Computed values

Formula  Space group  Method  Computed band gap [eV]
Ga3AlAs2Sb2  P3m1  PBE  0.0